First-principles data

crystal; symmetry; case; theory; remark; nearest-neighbour Zn–O distance, charge state +2 [Å]; magnitude of the Zn displacement from its lattice site for defect charge +2 [Å]; nearest-neighbour Zn–O distance, charge state -2 [Å]; magnitude of the Zn displacement from its lattice site for defect charge -2 [Å]
ordered PbZr0.5Ti0.5O3; R3m; zinc substituting for titanium; r²SCAN; this charge state isn't settled; 1.95; 0.16; 2.04; 0.02